Calculated properties

NbW2Mo3 (Cmmm), (010) surface, 9.5 Å film
functional: HSE12s+SOC
near-Fermi-level density of states (DOS, window half-width ≈ 0.2 eV): 0.887 states/eV per atom